Calculated properties

According to HSE06-D3(BJ)//r2SCAN+rVV10, the reaction Ni* + Cl* + HI(g) → NiI* + HCl(g) at a top Ni atom (originally bonded to 5 Cl) on NiCl₂ (10-14) (surface area of 1.44 nm² per cell) (remark: not checked against measurements) has a reaction energy of the ligand's uptake of -0.27 eV. According to PBE0-D3(BJ)//ωB97X-D3(BJ), gaseous B(OH) (name: hydroxoboron) (remark: not checked against measurements) has a vertical ionization energy of 9.73 eV and an adiabatic ionization energy of 9.49 eV. According to transition-state theory on r2SCAN+rVV10, the reaction Mo(NMe2)4 → C8H23MoN4* + H* (by C-H scission; Mo(NMe2)4 = tetrakis(dimethylamido)molybdenum) at a full inhibitor layer of butanethiol (bound by BuSH → C4H9* + S* + ½ H2; 2.7 per nm²) on clean (110) surface of tungsten (10 Pa gas pressure, 1.48 nm² cell) (remark: not checked against measurements; with estimated vibrations) has a Arrhenius activation energy of the reaction from the adsorbed state (250 °C) of 1.22 eV, a log10 of the prefactor of the reaction from the adsorbed state in s⁻¹ (250 °C) of 8.6, a log10 of the rate constant of the reaction from the adsorbed state in s⁻¹ (250 °C) of -3.1, a log10 of the reverse rate constant in s⁻¹ (250 °C) of 3.2 and a log10 of the reaction probability per collision (250 °C) of -13.5. At the ωB97M-V/SMD//B3LYP-D4 level, the aqueous oxidation of the Si-As bond of SiH2(OH)-AsH2 (a cluster model of arsenic-doped silicon) by H2O2 (multistep oxidation in 1 M etchant with 3 extra explicit solvent waters) (remark: this method missed its lab check) shows a Gibbs energy barrier at 25 °C (largest rise from the reactants or any minimum reached first) of 104.1 kJ/mol, a log10 of the Eyring rate per bond in s⁻¹ (25 °C, 1 mol/L of etchant) of -5.4 and a log10 of the second-order Eyring rate constant per bond in L mol⁻¹ s⁻¹ (25 °C, dilute limit) of -5.4.